First-principles data

[r²SCAN+D4] Cu2Ba2O3 (1 0 0) (C2/m), d_slab = 19.4 Å: specific surface energy = 0.62 J m-2
[optPBE-vdW] PdSc3Ge3 (0 0 1) (C2/m), d_slab = 12.3 Å (remark: doubtful: it includes the strain energy of another functional's geometry): specific surface energy = 1.37 J m-2